TiPSe (Immm) by PBEsol (remark: without LO-TO splitting) => maximum zone-center phonon frequency (no LO-TO splitting) 400 cm-1
AlMo4 (I4/m) by HSE06 => compression modulus 245 GPa
BeGeSb2 (I-42d) by PET-OMat-S (machine-learned potential) => elastic constant C44 40.12 GPa, ν_VRH 0.239, longitudinal sound velocity vl (polycrystalline) 4.299 km/s, polycrystalline shear wave velocity 2.518 km/s, Debye temperature (elastic) 280.4 K
InCu2La2 (Immm) by PBEsol (remark: without LO-TO splitting) => maximum zone-center phonon frequency (no LO-TO splitting) 162 cm-1
Ga2InSc6S3 (C2/m) by r²SCAN+rVV10 => near-Fermi-level density of states (DOS, window half-width ≈ 0.4 eV) 0.414 states/eV per atom
Sn2InPd3 (Cmmm) by PBEsol => near-Fermi-level density of states (DOS, window half-width ≈ 0.4 eV) 0.360 states/eV per atom, ω_max(Γ) of the simulation cell 236.0 cm-1
Ni3MgS4 (P-43m) by r²SCAN+rVV10 => cell volume per atom 16.8 Å3/atom
Y2AsBi (P4/nmm) by PBEsol (remark: without LO-TO splitting) => maximum zone-center phonon frequency (no LO-TO splitting) 260 cm-1